Computed values

compound	symmetry	case	functional	density of states within about 0.4 eV of the Fermi energy [states/eV per atom]
LaAg2Zn	#166	neutral Ag antisite on the Zn site, simulation box of 32 atoms	HISS	0.535
Sc3GeS2	#164	Ta atom occupying a Sc lattice site (next to 6 S), 8.33% Ta doping	r2SCAN	0.386
La8PtAs3Te4	R-3m	Se substituting for Te (site 1 of 2), 1 in 8	HSE03	0.517
Sc10In3Sb3	#189	neutral missing Sb atom, simulation box of 32 atoms	PBEsol	0.949